Simulation summary

1. amorphous-phase InGaZnO4, Ga atom (bonded to 5 O; 3.90 Å from the defect) at an O vacancy (charge 0; the missing O was bonded to 2 Ga and 1 Zn; nearest metals Ga at 1.4 Å, Ga at 1.5 Å, Zn at 2.8 Å, In at 2.9 Å and In at 3.4 Å): r²SCAN (remark: not checked against measurements; a learned potential made the glass; includes a lasting rearrangement of the glass; with the core hole its sign may differ) initial-state Ga 1s core-level shift (CLS) from the mean Ga binding energy in the defect-free film -0.01 eV, initial-state ΔBE(Ga 1s) vs. the same atom without the defect -0.06 eV